With r²SCAN on r²SCAN+rVV10 geometries, we obtain for a surface O atom (bonded to H and 3 La; donating an H bond to O; 0.4 Å above the adsorbate-free surface's top heavy atom) beside reacted HCOOH (split into CHO2 (on La) and H (on O)) on La2O3(0001) (hexagonal phase, clean surface) (coverage 0.83 per nm²) (remark: other products may be lower) a Q_Bader of O (ground state) of -1.41 e.
With r²SCAN on r²SCAN+rVV10 geometries, we obtain for an O atom (in O2; bonded to O; accepting an H bond from N) of reacted O3 (split into H2NO (with NH2 from the slab, with no bond to the surface) and O2 (on Si)) on α-cristobalite SiO2(101) slab carrying 4.9 NH2 per nm² of surface (coverage 0.61 per nm²) (remark: one of several forms of this termination; the surface is metastable, as it has a lower form; other products may be lower; less sure, as electrons probably drifted into a level that the hole pulls down) a final-state Bader charge of O, including the core-hole charge of -0.13 e and a screening electrons gained by the adsorbate with the core hole (Bader count, which overstates charge transfer) of 0.51.
With r²SCAN on r²SCAN+rVV10 geometries, we obtain for a surface O atom (bonded to H and Ga, and to In of the adsorbate; level with the adsorbate-free surface's top heavy atom) beside the adsorbed product of the step O-H* + InMe3 → O-InMe2* + CH4 on GaAs(110) with one OH on each surface Ga atom and one H on each surface As atom (coverage 0.74 per nm²) (remark: the surface is metastable, as it has a lower form; the product may have lower forms) a Q_Bader of O (ground state) of -1.35 e and a final-state Bader charge of O, including the core-hole charge of -0.85 e.
With DFT-r2SCAN, we obtain for the bound O–vacancy pair, with the vacancy on the Si site, in hexagonal TaSi2 (P6222, no. 180) (O next to 1 Si) a Bader charge on O of -1.49 e and a V_Bader(O) of 11.0 Å3.
Calculations on an O atom (bonded to H and C, and to Hf of the surface; donating an H bond to O) of intact adsorbed iPrOH on hydroxylated monoclinic HfO2(-111), with 2.3 terminal OH, 2.3 bridging OH and 2.3 H2O per nm² (coverage 0.76 per nm²) with r²SCAN on r²SCAN+rVV10 geometries yield a Q_Bader of O (ground state) of -1.26 e, a final-state Bader charge of O, including the core-hole charge of -0.79 e and a screening electrons gained by the adsorbate with the core hole (Bader count, which overstates charge transfer) of 0.17.
With r²SCAN on r²SCAN+rVV10 geometries, we obtain for an O atom (in C4H10AlO; bonded to C and Al, and to Pt of the surface) of the adsorbed product of the step AlMe2(OiPr) → AlMe(OiPr)* + Me* on uncovered (111) face of platinum (coverage 0.94 per nm²) (remark: the program warned about the relaxation's electronic state; the product may have lower forms) a Q_Bader of O (ground state) of -1.25 e, a final-state Bader charge of O, including the core-hole charge of -0.79 e and a screening electrons gained by the adsorbate with the core hole (Bader count, which overstates charge transfer) of 0.51.
With r²SCAN on r²SCAN+rVV10 geometries, we obtain for an O atom (bonded to H and C) of intact adsorbed HCOOH on clean InP(110) slab (coverage 0.68 per nm²) (remark: less sure, as electrons probably drifted into a level that the hole pulls down) a final-state Bader charge of O, including the core-hole charge of -0.73 e and a screening electrons gained by the adsorbate with the core hole (Bader count, which overstates charge transfer) of 0.36.
With r²SCAN on r²SCAN+rVV10 geometries, we obtain for an O atom (in O2; bonded to O, and to 2 Pd of the surface) of reacted O3 (split into O2 (on Pd) and O (on Pd)) on uncovered (111) face of palladium (coverage 0.95 per nm²) (remark: other products may be lower) a Q_Bader of O (ground state) of -0.33 e, a final-state Bader charge of O, including the core-hole charge of -0.31 e and a screening electrons gained by the adsorbate with the core hole (Bader count, which overstates charge transfer) of 0.93.
With DFT-r2SCAN, we obtain for a Sn_Ga-Zn_Ga pair in monoclinic Ga2O3 (charge 0, on the Ga site with 6 O at 1.94 to 2.07 Å, atom: O with 1 Ga at 1.83 Å, 1 Sn at 1.99 Å and 1 Zn at 2.06 Å, 2.0 Å from the defect) a QTAIM atomic charge of O in the ground state of -1.29 e and a Bader charge difference Δq of O (defective minus pristine crystal) of 0.01 e.
With DFT-r2SCAN, we obtain for a B_Mg-B_Mg pair in MgO (charge 0, atom: O with 1 B at 1.49 Å and 4 Mg at 1.98 to 2.29 Å, 1.5 Å from the defect) (remark: leaves out electrons in basins with no nucleus) a QTAIM atomic charge of O in the ground state of -1.64 e and a Bader charge difference Δq of O (defective minus pristine crystal) of 0.03 e.
With r²SCAN on r²SCAN+rVV10 geometries, we obtain for an O atom (bonded to H and C, and to Ti of the surface) of intact adsorbed EtOH on hydroxylated (001) surface of anatase TiO2 with 4.7 terminal OH groups per nm² (coverage 0.78 per nm²) (remark: the real surface's full reconstruction is left out) a Q_Bader of O (ground state) of -1.25 e, a final-state Bader charge of O, including the core-hole charge of -0.79 e and a screening electrons gained by the adsorbate with the core hole (Bader count, which overstates charge transfer) of 0.16.
With r²SCAN on r²SCAN+rVV10 geometries, we obtain for an O atom (bonded to C, and to Ru of the surface; accepting an H bond from O) of intact adsorbed 2,2,6,6-tetramethyl-3,5-heptanedione (enol) on 0.25 ML O(hcp)/Ru(0001)-(2×2) (coverage 0.57 per nm²) a Q_Bader of O (ground state) of -1.19 e, a final-state Bader charge of O, including the core-hole charge of -0.75 e and a screening electrons gained by the adsorbate with the core hole (Bader count, which overstates charge transfer) of 0.65.
With DFT-r2SCAN, we obtain for an added O atom (bonded to 1 Al at 1.86 Å and 2 Hf at 2.02 to 2.20 Å; 1.9 Å into the monoclinic HfO2(001) from the electrode's outer plane) at interstitial O (1.9 Å into the monoclinic HfO2(001) from the electrode's outer plane) in a stack of monoclinic HfO2(001) between Ti3AlC(001) electrodes (remark: one small model of the interface; the stack's own moments are left out) a topological (Bader) charge of O in the ground state of -1.53 e and a change in the atom's electron count on creating its core hole, for bands within about 1 eV of the Fermi level of 0.00.
With DFT-r2SCAN, we obtain for a F_O-La_Al pair in sapphire (Al2O3) (charge +1) an O Bader charge (one atom, 3.2 Å from the defect center) of -1.57 e, an average partial charge from Bader analysis of 3 oxygen atoms 3.4 Å away from the defect center of -1.67 e, an average partial charge from Bader analysis of 2 oxygen atoms 3.6 Å away from the defect center of -1.67 e, an average partial charge from Bader analysis of 3 oxygen atoms 3.9 Å away from the defect center of -1.66 e, an O Bader charge (one atom, 4.8 Å from the defect center) of -1.68 e and an O Bader charge (one atom, 5.5 Å from the defect center) of -1.68 e.
With r²SCAN on r²SCAN+rVV10 geometries, we obtain for an O atom (bonded to C; accepting an H bond from O) of intact adsorbed hexafluoroacetylacetone (enol) on clean Cu2O(111) slab (coverage 0.81 per nm²) (remark: another termination may be more stable; the surface is metastable, as it has a lower form; includes a rearrangement of the slab; at best metastable, as a reacted form is lower; less sure, as electrons probably drifted into a level that the hole pulls down) a final-state Bader charge of O, including the core-hole charge of -0.71 e and a screening electrons gained by the adsorbate with the core hole (Bader count, which overstates charge transfer) of 0.39.
Calculations on a Sb_Ge-Si_Ge pair in tetragonal GeO2 (charge +1) with DFT-r2SCAN yield an average partial charge from Bader analysis of 2 oxygen atoms 1.2 Å away from the defect center of -1.39 e, an average partial charge from Bader analysis of 2 oxygen atoms 2.3 Å away from the defect center of -1.39 e, an average partial charge from Bader analysis of 2 oxygen atoms 2.5 Å away from the defect center of -1.29 e, an average partial charge from Bader analysis of 2 oxygen atoms 3.0 Å away from the defect center of -1.41 e, an average partial charge from Bader analysis of 2 oxygen atoms 3.2 Å away from the defect center of -1.28 e and an average partial charge from Bader analysis of 3 oxygen atoms 3.6 Å away from the defect center of -1.29 e.